First-principles data

crystal & case & theory & remark & ¹⁷O NMR quadrupolar coupling parameter C_Q [MHz] \\
\hline
amorphous InGaZnO4 of low density (4.75 g/cm³) & O atom (bonded to 2 In and 1 Ga; 2.76 Å from the defect) at an O vacancy holding one H (charge -1; as H on metal; the missing O was bonded to 1 In, 1 Ga and 1 Zn; nearest metals In at 2.0 Å, Zn at 2.0 Å, Ga at 2.0 Å, Ga at 3.0 Å and Zn at 3.7 Å) & HSE06 on r2SCAN geometries & such values missed their lab check; a learned potential made the glass; it may ionize in a larger cell; metals trap two of the electrons, and in HSE06 such forms are almost never as stable as charge +1 & 4.88 \\